Compound; Symmetry; System; Theory; Remark; Result
ScRh6C2S2; Pm; +3% biaxial strain in the (100) plane, other dimensions held; TPSS; -; D(E) averaged from about 0.4 eV below to about 0.4 eV above EF 0.594 states/eV per atom
hexagonal InAuO2; P63/mmc; ε = +2.4% along [11-20], all other strain components zero; GGA-PBEsol; doubtful; D(E) averaged from about 0.2 eV below to about 0.2 eV above EF 0.071 states/eV per atom
rhombohedral CHf3O8; R3m; -; GGA-PBEsol; doubtful; formation energy per atom -2.6 eV per atom
trigonal CuNiIr; P3m1; -; r²SCAN; -; net magnetic moment μ 0.3 Bohr magnetons per atom